Computed values

At the SevenNet-0 (machine-learned potential) level, titanium nitride shows an E$_{form}$ of -1.80 eV atom⁻¹. As measured, it has a formation enthalpy of -80 kcal/mol (298 K).
According to DFT (PBE), tetragonal MgZn$_{2}$SSe$_{2}$ (space group I$\bar{4}$m2, tetragonal) has an E$_{form}$ of -0.91 eV atom⁻¹.